Relaxed structures from a DFT study of these cases:
- H2 adsorbed on a full inhibitor layer of octylphosphonic acid (bound by OctPO3H2 → PC8H18O3* + ½ H2; 5.0 per nm²) on bare TiN(100)
- the reaction C8H18O3P* + H2 → OctPO3H2 + H* at a full inhibitor layer of octylphosphonic acid (bound by OctPO3H2 → PC8H18O3* + ½ H2; 5.0 per nm²) on bare TiN(100)

They can include metastable forms and reference structures, such as a clean host or a free molecule. Learned potentials proposed many of the starting structures, and made any amorphous part.

A slab (C72H164N80O27P9Ti80), relaxed in r2SCAN+rVV10 with the first 80 atoms held:
432
Lattice="13.3585 0 0 0 13.3585 0 0 0 35" pbc="T T F"
N 0 0 6
N 6.679 0 6
Ti 4.676 0.668 6
Ti 11.355 0.668 6
N 2.672 1.336 6
N 9.351 1.336 6
Ti 0.668 2.004 6
Ti 7.347 2.004 6
N 5.343 2.672 6
N 12.023 2.672 6
Ti 3.34 3.34 6
Ti 10.019 3.34 6
N 1.336 4.008 6
N 8.015 4.008 6
Ti 6.011 4.676 6
Ti 12.691 4.676 6
N 4.008 5.343 6
N 10.687 5.343 6
Ti 2.004 6.011 6
Ti 8.683 6.011 6
N 0 6.679 6
N 6.679 6.679 6
Ti 4.676 7.347 6
Ti 11.355 7.347 6
N 2.672 8.015 6
N 9.351 8.015 6
Ti 0.668 8.683 6
Ti 7.347 8.683 6
N 5.343 9.351 6
N 12.023 9.351 6
Ti 3.34 10.019 6
Ti 10.019 10.019 6
N 1.336 10.687 6
N 8.015 10.687 6
Ti 6.011 11.355 6
Ti 12.691 11.355 6
N 4.008 12.023 6
N 10.687 12.023 6
Ti 2.004 12.691 6
Ti 8.683 12.691 6
Ti 0 0 8.112
Ti 6.679 0 8.112
N 4.676 0.668 8.112
N 11.355 0.668 8.112
Ti 2.672 1.336 8.112
Ti 9.351 1.336 8.112
N 0.668 2.004 8.112
N 7.347 2.004 8.112
Ti 5.343 2.672 8.112
Ti 12.023 2.672 8.112
N 3.34 3.34 8.112
N 10.019 3.34 8.112
Ti 1.336 4.008 8.112
Ti 8.015 4.008 8.112
N 6.011 4.676 8.112
N 12.691 4.676 8.112
Ti 4.008 5.343 8.112
Ti 10.687 5.343 8.112
N 2.004 6.011 8.112
N 8.683 6.011 8.112
Ti 0 6.679 8.112
Ti 6.679 6.679 8.112
N 4.676 7.347 8.112
N 11.355 7.347 8.112
Ti 2.672 8.015 8.112
Ti 9.351 8.015 8.112
N 0.668 8.683 8.112
N 7.347 8.683 8.112
Ti 5.343 9.351 8.112
Ti 12.023 9.351 8.112
N 3.34 10.019 8.112
N 10.019 10.019 8.112
Ti 1.336 10.687 8.112
Ti 8.015 10.687 8.112
N 6.011 11.355 8.112
N 12.691 11.355 8.112
Ti 4.008 12.023 8.112
Ti 10.687 12.023 8.112
N 2.004 12.691 8.112
N 8.683 12.691 8.112
Ti 4.677 0.678 10.235
Ti 11.355 0.66 10.229
Ti 0.663 2.004 10.231
Ti 7.354 2.003 10.223
Ti 3.338 3.337 10.223
Ti 10.021 3.337 10.226
N 8.016 4.007 10.244
Ti 6.002 4.659 10.217
Ti 12.685 4.672 10.227
N 4.002 5.345 10.246
Ti 1.995 6.014 10.228
Ti 8.704 5.998 10.219
N 6.679 6.679 10.232
Ti 11.364 7.348 10.234
Ti 4.654 7.357 10.214
N 9.351 8.016 10.221
Ti 0.677 8.681 10.23
Ti 7.342 8.707 10.221
Ti 3.343 10.026 10.233
Ti 10.026 10.023 10.226
Ti 6.008 11.351 10.221
Ti 12.689 11.358 10.239
Ti 2.004 12.688 10.227
Ti 8.679 12.687 10.235
N 0.001 -0.001 10.261
N 6.678 0.001 10.259
N 2.669 1.336 10.256
N 9.352 1.331 10.26
N 5.344 2.67 10.258
N 12.02 2.668 10.261
N 1.333 4.008 10.258
N 10.693 5.341 10.255
N -0.001 6.678 10.258
N 2.668 8.019 10.26
N 5.34 9.352 10.258
N 12.027 9.35 10.254
N 1.334 10.687 10.261
N 8.017 10.69 10.251
N 4.01 12.027 10.26
N 10.685 12.022 10.263
Ti 6.676 6.675 12.208
Ti 9.338 8.008 12.238
N 11.363 0.646 12.294
N 4.672 0.699 12.314
N 0.656 2.019 12.307
N 7.357 1.994 12.289
N 3.349 3.332 12.286
N 10.014 3.351 12.3
Ti 8.041 4.024 12.34
N 6.01 4.708 12.286
N 12.693 4.659 12.297
Ti 3.988 5.351 12.332
N 1.992 6.03 12.302
N 8.673 6.019 12.327
N 4.692 7.329 12.282
N 11.344 7.361 12.317
N 0.677 8.669 12.299
N 7.342 8.668 12.327
Ti 12.029 9.345 12.348
N 3.337 10.04 12.311
N 10.027 9.996 12.289
N 6.02 11.34 12.282
N 12.68 11.361 12.328
N 2.015 12.678 12.288
N 8.675 12.697 12.32
Ti 6.685 0.013 12.365
Ti 2.673 1.344 12.354
Ti 9.349 1.324 12.386
Ti 5.352 2.692 12.383
Ti 12.014 2.673 12.371
Ti 1.325 4.004 12.377
Ti 10.681 5.35 12.378
Ti 13.353 6.676 12.365
Ti 2.675 8.017 12.392
Ti 5.363 9.345 12.399
Ti 1.333 10.691 12.362
Ti 8.002 10.673 12.365
Ti 4.011 12.018 12.383
Ti 10.676 12.003 12.372
Ti 13.351 13.353 12.383
H 8.83 8.308 14.335
O 0.218 0.066 14.37
O 2.463 1.265 14.431
O 9.558 1.362 14.368
O 5.58 2.927 14.368
O 7.935 3.959 14.394
O 1.531 4.085 14.366
O 3.761 5.29 14.415
O 10.844 5.41 14.382
H 9.307 7.725 14.434
O 2.919 8.091 14.372
O 5.216 9.216 14.403
O 12.256 9.361 14.427
O 8.181 10.659 14.359
O 4.228 12.146 14.361
O 6.516 13.284 14.438
O 11.811 2.546 14.465
O 13.14 6.538 14.465
O 1.141 10.591 14.459
O 10.46 11.816 14.495
H 5.09 5.291 15.043
P 6.599 3.764 15.12
P 1.232 0.801 15.229
H 3.788 1.129 15.209
P 2.543 4.816 15.226
P 11.868 6.132 15.235
P 3.98 8.812 15.198
P 9.193 11.37 15.243
P 5.236 12.908 15.206
P 10.582 2.054 15.253
H 13.146 2.371 15.309
H 1.091 6.369 15.332
H 11.551 8.232 15.251
P 13.285 10.135 15.267
H 2.558 10.406 15.284
H 11.772 11.648 15.337
H 7.836 13.024 15.324
H 9.235 3.701 15.35
O 6.035 5.203 15.414
O 4.555 0.832 15.79
O 11.223 7.456 15.805
O 0.521 2.025 15.903
O 1.832 6.028 15.921
O 3.283 10.055 15.869
O 12.533 11.339 15.926
O 8.51 12.599 15.934
O 9.873 3.253 15.976
H 11.791 0.287 16.229
H 3.798 3.096 16.245
H 10.177 9.464 16.219
H 12.951 4.368 16.316
H 5.174 7.084 16.275
H 1.173 8.423 16.299
H 2.474 12.451 16.286
H 6.383 11.24 16.424
H 7.602 2.187 16.532
C 11.052 0.991 16.619
C 3.079 3.829 16.619
C 4.485 7.856 16.62
C 9.54 10.26 16.607
C 1.725 13.166 16.637
C 6.919 3.023 16.712
C 12.25 5.13 16.673
C 0.429 9.134 16.668
C 5.654 12.009 16.69
H 10.144 0.417 16.823
H 8.568 9.788 16.803
H 2.187 3.277 16.925
H 11.321 4.606 16.904
H 12.901 8.555 16.942
H 0.829 12.593 16.888
H 3.584 7.356 16.986
H 4.738 11.49 16.982
H 5.978 2.589 17.059
H 8.336 4.553 17.299
H 6.029 9.179 17.355
H 6.995 0.157 17.48
H 4.562 5.133 17.513
H 3.107 1.151 17.621
H 12.468 2.2 17.73
C 7.502 3.996 17.734
H 0.33 6.394 17.694
C 5.133 8.678 17.734
H 1.834 10.448 17.663
H 11.074 11.297 17.721
C 3.647 4.61 17.807
C 6.153 12.908 17.819
C 2.222 0.565 17.871
C 11.554 1.633 17.914
C 12.796 5.812 17.928
C 0.946 9.864 17.908
C 10.116 10.81 17.908
H 6.744 4.74 17.997
H 5.359 0.249 18.1
H 2.93 5.381 18.111
H 4.445 9.468 18.055
H 1.452 1.271 18.2
H 10.81 2.342 18.293
H 12.048 6.511 18.322
H 0.185 10.568 18.265
H 9.447 11.571 18.323
H 10.91 8.886 18.44
H 12.488 13.154 18.536
H 0.482 4.041 18.562
H 6.226 7.055 18.634
H 1.977 8.114 18.613
H 8.652 2.461 18.692
H 4.622 2.901 18.693
H 7.296 11.336 18.732
H 3.275 12.218 18.658
C 5.5 7.82 18.937
C 10.312 9.678 18.912
C 11.827 0.561 18.967
C 7.983 3.28 18.985
C 3.939 3.705 18.998
C 13.146 4.775 18.994
C 1.287 8.87 19.013
C 6.589 12.117 19.039
C 2.561 12.973 19.014
H 9.34 9.218 19.14
H 10.89 0.042 19.209
H 3.013 3.206 19.308
H 12.245 4.209 19.264
H 4.61 7.277 19.277
H 0.381 8.324 19.305
H 1.661 12.418 19.307
H 9.58 4.638 19.444
H 7.13 2.807 19.49
H 5.727 11.59 19.467
H 8.124 0.123 19.655
H 6.948 9.191 19.749
H 4.068 0.837 19.945
H 5.468 4.945 19.869
H 0.052 1.573 20.016
C 8.708 4.202 19.951
H 1.336 5.891 19.989
H 2.831 10.035 19.955
H 11.968 10.542 19.978
C 6.066 8.635 20.092
C 7.239 12.999 20.093
C 3.148 0.314 20.233
C 12.454 1.091 20.249
C 4.541 4.449 20.182
H 8.057 5.047 20.211
C 1.912 9.51 20.244
C 10.986 10.107 20.205
C 0.41 5.364 20.253
H 6.555 0.458 20.36
H 5.331 9.395 20.391
H 3.86 5.254 20.492
H 2.456 1.094 20.578
H 1.237 10.282 20.639
H 11.819 1.881 20.672
H 13.098 6.126 20.673
H 11.724 8.15 20.701
H 10.407 10.911 20.679
H 1.343 3.53 20.895
H 2.89 7.725 20.942
H 13.293 12.566 20.87
H 9.775 2.63 20.951
H 7.171 7.033 21.006
H 4.106 11.916 21.024
H 5.477 2.719 21.05
H 8.273 11.39 21.066
C 9.159 3.498 21.221
C 11.159 8.957 21.188
C 12.674 0.007 21.298
C 0.708 4.318 21.322
C 6.441 7.797 21.304
C 2.225 8.503 21.343
C 7.646 12.246 21.348
C 4.835 3.549 21.373
H 10.175 8.53 21.428
C 3.45 12.72 21.383
H 11.712 12.897 21.546
H 13.132 3.821 21.615
H 10.802 4.827 21.642
H 1.303 7.986 21.637
H 3.903 3.085 21.72
H 8.283 3.09 21.742
H 5.557 7.248 21.655
H 2.522 12.228 21.7
H 6.755 11.818 21.825
H 9.27 0.203 21.854
H 7.902 9.165 22.092
C 9.939 4.396 22.17
H 6.435 4.744 22.174
H 12.845 9.789 22.235
H 5.042 0.508 22.271
H 0.934 0.981 22.332
H 2.342 5.345 22.281
H 3.791 9.645 22.284
C 8.395 13.114 22.347
C 7.018 8.62 22.447
C 5.508 4.275 22.529
H 9.311 5.248 22.463
C 11.864 9.357 22.475
C 4.103 0.032 22.583
C 13.327 0.518 22.574
H 7.759 0.601 22.646
C 1.384 4.887 22.562
C 2.87 9.124 22.575
H 6.294 9.392 22.743
H 3.462 0.849 22.942
H 4.867 5.101 22.865
H 12.619 7.406 22.942
H 12.712 1.321 23.002
H 0.774 5.705 22.967
H 2.205 9.898 22.982
H 11.299 10.158 22.969
H 11.074 2.842 23.117
H 0.811 12.003 23.21
H 2.242 3.042 23.259
H 3.863 7.347 23.261
H 9.49 11.524 23.28
H 6.451 2.537 23.364
C 10.422 3.671 23.419
H 8.095 7.002 23.358
C 12.046 8.197 23.441
H 5.008 11.605 23.363
C 8.85 12.359 23.588
C 0.18 12.797 23.628
C 5.823 3.368 23.71
C 1.619 3.853 23.656
C 7.395 7.789 23.665
H 11.067 7.758 23.669
C 3.187 8.109 23.666
C 4.385 12.43 23.731
H 9.564 3.208 23.921
H 0.663 3.391 23.926
H 12.02 5.053 23.904
H 2.269 7.578 23.943
H 12.577 12.324 23.86
H 6.504 7.27 24.039
H 10.47 0.346 24.101
H 4.896 2.91 24.074
H 7.979 11.906 24.076
H 3.445 11.97 24.058
C 11.161 4.582 24.389
H 8.928 9.117 24.43
H 7.457 4.552 24.503
H 0.366 9.042 24.522
H 6.023 0.188 24.609
H 3.235 4.906 24.65
C 9.597 13.247 24.574
H 1.768 0.461 24.693
H 10.508 5.383 24.746
C 12.745 8.603 24.731
H 4.739 9.26 24.652
C 6.522 4.1 24.847
C 8.017 8.62 24.778
H 8.956 0.7 24.93
C 2.274 4.446 24.896
C 3.81 8.742 24.902
C 5.072 13.101 24.912
C 0.808 13.34 24.904
H 7.33 9.4 25.115
H 5.895 4.905 25.238
H 4.452 0.543 25.324
H 11.526 4.035 25.26
H 1.642 5.223 25.336
H 12.16 9.352 25.272
H 3.135 9.479 25.346
H 0.162 0.732 25.366
H 12.895 7.752 25.397
H 9.942 12.687 25.445
H 8.278 8.008 25.643
H 0.983 12.551 25.638
H 6.759 3.429 25.675
H 2.452 3.688 25.661
H 4.038 7.996 25.666
H 5.277 12.391 25.716

A slab (C72H162N80O27P9Ti80), relaxed in r2SCAN+rVV10 with the first 80 atoms held:
430
Lattice="13.3585 0 0 0 13.3585 0 0 0 35" pbc="T T F"
N 0 0 6
N 6.679 0 6
Ti 4.676 0.668 6
Ti 11.355 0.668 6
N 2.672 1.336 6
N 9.351 1.336 6
Ti 0.668 2.004 6
Ti 7.347 2.004 6
N 5.343 2.672 6
N 12.023 2.672 6
Ti 3.34 3.34 6
Ti 10.019 3.34 6
N 1.336 4.008 6
N 8.015 4.008 6
Ti 6.011 4.676 6
Ti 12.691 4.676 6
N 4.008 5.343 6
N 10.687 5.343 6
Ti 2.004 6.011 6
Ti 8.683 6.011 6
N 0 6.679 6
N 6.679 6.679 6
Ti 4.676 7.347 6
Ti 11.355 7.347 6
N 2.672 8.015 6
N 9.351 8.015 6
Ti 0.668 8.683 6
Ti 7.347 8.683 6
N 5.343 9.351 6
N 12.023 9.351 6
Ti 3.34 10.019 6
Ti 10.019 10.019 6
N 1.336 10.687 6
N 8.015 10.687 6
Ti 6.011 11.355 6
Ti 12.691 11.355 6
N 4.008 12.023 6
N 10.687 12.023 6
Ti 2.004 12.691 6
Ti 8.683 12.691 6
Ti 0 0 8.112
Ti 6.679 0 8.112
N 4.676 0.668 8.112
N 11.355 0.668 8.112
Ti 2.672 1.336 8.112
Ti 9.351 1.336 8.112
N 0.668 2.004 8.112
N 7.347 2.004 8.112
Ti 5.343 2.672 8.112
Ti 12.023 2.672 8.112
N 3.34 3.34 8.112
N 10.019 3.34 8.112
Ti 1.336 4.008 8.112
Ti 8.015 4.008 8.112
N 6.011 4.676 8.112
N 12.691 4.676 8.112
Ti 4.008 5.343 8.112
Ti 10.687 5.343 8.112
N 2.004 6.011 8.112
N 8.683 6.011 8.112
Ti 0 6.679 8.112
Ti 6.679 6.679 8.112
N 4.676 7.347 8.112
N 11.355 7.347 8.112
Ti 2.672 8.015 8.112
Ti 9.351 8.015 8.112
N 0.668 8.683 8.112
N 7.347 8.683 8.112
Ti 5.343 9.351 8.112
Ti 12.023 9.351 8.112
N 3.34 10.019 8.112
N 10.019 10.019 8.112
Ti 1.336 10.687 8.112
Ti 8.015 10.687 8.112
N 6.011 11.355 8.112
N 12.691 11.355 8.112
Ti 4.008 12.023 8.112
Ti 10.687 12.023 8.112
N 2.004 12.691 8.112
N 8.683 12.691 8.112
Ti 4.677 0.678 10.235
Ti 11.353 0.658 10.231
Ti 0.663 2.006 10.231
Ti 7.353 2.005 10.225
Ti 3.338 3.338 10.224
Ti 10.021 3.337 10.226
N 8.015 4.004 10.244
Ti 6.001 4.66 10.219
Ti 12.685 4.671 10.227
N 4.001 5.346 10.249
Ti 1.993 6.014 10.231
Ti 8.7 5.987 10.212
N 6.679 6.68 10.235
Ti 11.377 7.343 10.225
Ti 4.655 7.355 10.216
N 9.35 8.015 10.232
Ti 0.677 8.681 10.229
Ti 7.33 8.711 10.214
Ti 3.346 10.024 10.234
Ti 10.029 10.035 10.218
Ti 6.01 11.351 10.222
Ti 12.688 11.358 10.238
Ti 2.005 12.687 10.226
Ti 8.677 12.686 10.236
N -0.001 -0.001 10.261
N 6.678 0.002 10.26
N 2.67 1.336 10.256
N 9.352 1.331 10.261
N 5.344 2.67 10.259
N 12.02 2.667 10.262
N 1.333 4.008 10.258
N 10.691 5.341 10.251
N 0.001 6.677 10.258
N 2.668 8.019 10.261
N 5.339 9.352 10.259
N 12.028 9.351 10.251
N 1.336 10.687 10.261
N 8.016 10.69 10.251
N 4.009 12.027 10.261
N 10.685 12.024 10.263
Ti 6.683 6.68 12.212
Ti 9.348 8.011 12.208
N 11.362 0.646 12.295
N 4.671 0.699 12.314
N 0.655 2.019 12.306
N 7.357 1.994 12.291
N 3.348 3.333 12.287
N 10.012 3.35 12.298
Ti 8.038 4.023 12.342
N 6.009 4.709 12.287
N 12.692 4.659 12.295
Ti 3.988 5.352 12.335
N 1.99 6.03 12.305
N 8.677 6.027 12.332
N 4.693 7.33 12.284
N 11.338 7.362 12.312
N 0.676 8.669 12.299
N 7.353 8.664 12.335
Ti 12.029 9.347 12.342
N 3.337 10.04 12.313
N 10.026 9.989 12.288
N 6.021 11.338 12.283
N 12.68 11.361 12.325
N 2.014 12.679 12.288
N 8.674 12.696 12.32
Ti 6.687 0.012 12.366
Ti 2.672 1.344 12.354
Ti 9.348 1.325 12.387
Ti 5.35 2.691 12.384
Ti 12.013 2.674 12.371
Ti 1.323 4.004 12.377
Ti 10.674 5.349 12.375
Ti 13.35 6.677 12.365
Ti 2.672 8.017 12.394
Ti 5.361 9.344 12.402
Ti 1.333 10.691 12.361
Ti 8.002 10.664 12.371
Ti 4.01 12.019 12.383
Ti 10.674 12.004 12.371
Ti 13.35 13.352 12.383
O 0.215 0.069 14.368
O 2.46 1.268 14.43
O 9.556 1.363 14.366
O 5.574 2.926 14.367
O 7.927 3.959 14.394
O 1.521 4.085 14.364
O 3.749 5.294 14.419
O 10.834 5.385 14.366
O 2.914 8.092 14.373
O 5.209 9.22 14.404
O 12.25 9.374 14.413
O 8.178 10.656 14.357
O 4.226 12.146 14.36
O 6.513 13.285 14.437
O 11.808 2.546 14.463
O 13.111 6.553 14.468
O 1.138 10.593 14.458
O 10.456 11.812 14.494
H 5.079 5.288 15.047
P 6.592 3.762 15.122
P 1.228 0.804 15.228
H 3.787 1.129 15.209
P 2.528 4.82 15.227
P 11.823 6.156 15.218
H 11.501 8.256 15.197
P 3.974 8.814 15.2
P 9.188 11.365 15.242
P 5.234 12.908 15.206
P 10.579 2.056 15.253
H 13.143 2.375 15.308
H 1.06 6.363 15.331
P 13.278 10.139 15.261
H 2.551 10.406 15.286
H 11.763 11.649 15.334
H 7.835 13.024 15.322
H 9.232 3.702 15.351
O 6.024 5.199 15.417
O 11.133 7.48 15.725
O 4.552 0.83 15.791
O 0.517 2.027 15.902
O 1.809 6.031 15.916
O 3.275 10.055 15.872
O 12.528 11.343 15.921
O 8.508 12.597 15.932
O 9.868 3.253 15.977
H 11.79 0.29 16.23
H 10.144 9.447 16.224
H 3.78 3.101 16.251
H 12.87 4.396 16.325
H 5.169 7.086 16.277
H 1.152 8.416 16.293
H 2.469 12.453 16.285
H 6.38 11.239 16.424
H 7.599 2.186 16.534
C 11.05 0.992 16.618
C 3.062 3.836 16.623
C 4.479 7.858 16.622
C 9.524 10.258 16.609
C 1.72 13.168 16.636
C 6.912 3.02 16.713
C 12.189 5.179 16.677
C 0.409 9.129 16.659
C 5.651 12.008 16.69
H 10.143 0.417 16.822
H 8.544 9.803 16.808
H 2.168 3.285 16.928
H 11.25 4.674 16.918
H 12.876 8.555 16.927
H 0.823 12.595 16.886
H 3.577 7.357 16.986
H 4.736 11.49 16.982
H 5.972 2.583 17.058
H 8.321 4.557 17.3
H 6.023 9.177 17.361
H 6.994 0.155 17.48
H 4.544 5.139 17.518
H 3.102 1.152 17.623
H 12.464 2.203 17.73
C 7.489 3.996 17.735
H 0.301 6.417 17.683
C 5.123 8.679 17.738
H 1.813 10.443 17.656
H 11.07 11.288 17.715
C 3.629 4.618 17.81
C 6.15 12.909 17.819
C 2.216 0.566 17.871
C 11.549 1.637 17.913
C 12.756 5.855 17.924
C 0.925 9.859 17.901
C 10.109 10.808 17.906
H 6.727 4.738 17.997
H 5.357 0.251 18.097
H 2.911 5.389 18.114
H 4.436 9.472 18.054
H 1.445 1.273 18.198
H 10.805 2.346 18.289
H 12.025 6.57 18.321
H 0.163 10.563 18.256
H 9.446 11.577 18.319
H 10.895 8.886 18.453
H 12.48 13.157 18.541
H 0.417 4.071 18.557
H 6.209 7.055 18.646
H 1.955 8.11 18.611
H 8.654 2.475 18.697
H 4.603 2.909 18.698
H 7.292 11.34 18.741
H 3.267 12.219 18.659
C 5.484 7.823 18.944
C 10.299 9.682 18.918
C 11.818 0.565 18.969
C 7.972 3.284 18.987
C 3.919 3.713 19.002
C 13.092 4.814 18.992
C 1.265 8.868 19.008
C 6.581 12.119 19.042
C 2.552 12.973 19.014
H 9.325 9.228 19.148
H 10.88 0.048 19.208
H 2.992 3.213 19.31
H 12.184 4.26 19.262
H 4.59 7.284 19.283
H 0.359 8.324 19.303
H 1.651 12.419 19.304
H 7.123 2.8 19.487
H 9.544 4.67 19.455
H 5.718 11.591 19.467
H 8.107 0.134 19.662
H 6.932 9.194 19.755
H 4.055 0.839 19.949
H 5.446 4.953 19.875
H 2.813 10.032 19.947
H 0.042 1.578 20.019
C 8.68 4.216 19.959
H 1.299 5.909 19.983
H 11.955 10.556 19.976
C 6.048 8.641 20.098
C 7.223 13.005 20.097
C 3.135 0.315 20.235
C 4.519 4.456 20.187
H 8.012 5.047 20.222
C 0.368 5.393 20.249
C 1.891 9.512 20.237
C 10.973 10.122 20.208
C 12.442 1.098 20.251
H 6.534 0.461 20.361
H 5.314 9.403 20.392
H 3.837 5.261 20.496
H 2.441 1.096 20.577
H 1.218 10.288 20.627
H 11.807 1.89 20.669
H 13.066 6.163 20.672
H 11.717 8.173 20.724
H 10.394 10.93 20.674
H 1.285 3.551 20.888
H 2.862 7.727 20.946
H 13.277 12.574 20.882
H 9.78 2.664 20.953
H 7.15 7.042 21.022
H 4.091 11.919 21.031
H 5.454 2.726 21.056
H 8.265 11.405 21.077
C 9.142 3.515 21.226
C 11.148 8.982 21.201
C 12.656 0.017 21.305
C 0.656 4.343 21.316
C 6.418 7.807 21.315
C 2.198 8.509 21.342
C 4.811 3.556 21.378
H 10.166 8.554 21.446
C 7.63 12.256 21.355
C 3.432 12.723 21.387
H 13.076 3.853 21.607
H 1.273 7.997 21.634
H 11.693 12.909 21.55
H 3.879 3.092 21.725
H 8.274 3.082 21.742
H 10.747 4.885 21.662
H 5.534 7.259 21.665
H 2.504 12.229 21.699
H 6.739 11.822 21.828
H 9.24 0.228 21.869
H 7.875 9.182 22.1
C 9.896 4.426 22.184
H 6.41 4.752 22.181
H 12.828 9.837 22.24
H 5.018 0.515 22.28
H 0.91 1 22.34
H 2.295 5.358 22.278
H 3.765 9.647 22.285
C 8.368 13.131 22.358
C 5.482 4.283 22.535
H 9.244 5.257 22.483
C 6.992 8.635 22.456
C 11.851 9.4 22.484
C 4.079 0.037 22.589
C 13.305 0.533 22.581
C 1.335 4.905 22.557
C 2.84 9.132 22.574
H 7.722 0.611 22.655
H 6.265 9.405 22.75
H 3.434 0.852 22.945
H 4.84 5.109 22.871
H 12.685 1.334 23.005
H 0.729 5.725 22.965
H 12.629 7.464 22.975
H 2.177 9.912 22.973
H 11.279 10.202 22.97
H 11.071 2.895 23.12
H 0.796 12.024 23.224
H 2.184 3.054 23.252
H 3.817 7.35 23.271
H 9.473 11.549 23.291
H 6.427 2.547 23.372
C 10.396 3.703 23.428
H 8.077 7.025 23.372
H 4.987 11.614 23.374
C 12.043 8.252 23.464
C 1.564 3.868 23.649
C 8.825 12.378 23.599
C 0.159 12.815 23.638
C 5.797 3.376 23.717
C 7.371 7.808 23.676
H 11.069 7.803 23.693
C 3.145 8.121 23.671
C 4.359 12.437 23.738
H 9.55 3.214 23.925
H 0.605 3.41 23.918
H 11.961 5.119 23.929
H 2.222 7.598 23.948
H 12.558 12.337 23.867
H 6.483 7.284 24.05
H 10.431 0.379 24.119
H 4.869 2.916 24.078
H 7.957 11.917 24.084
H 3.419 11.975 24.062
C 11.109 4.626 24.406
H 8.892 9.151 24.439
H 7.427 4.562 24.513
H 0.346 9.135 24.541
H 5.989 0.201 24.623
H 3.184 4.911 24.647
C 9.56 13.271 24.588
H 1.739 0.489 24.706
H 4.704 9.263 24.656
H 10.436 5.411 24.763
C 7.987 8.645 24.788
C 12.731 8.683 24.752
C 0.781 0.005 24.914
H 8.912 0.717 24.944
C 6.492 4.108 24.855
C 2.22 4.455 24.891
C 3.769 8.755 24.906
C 5.039 13.11 24.923
H 7.292 9.418 25.127
H 5.863 4.913 25.245
H 4.413 0.55 25.331
H 11.481 4.083 25.278
H 1.592 5.234 25.332
H 12.133 9.427 25.283
H 3.099 9.5 25.344
H 0.129 0.755 25.373
H 12.893 7.84 25.427
H 9.908 12.712 25.46
H 6.728 3.438 25.684
H 2.394 3.694 25.655
H 3.988 8.01 25.675
H 8.255 8.036 25.653
H 5.242 12.401 25.728
H 0.956 12.577 25.651
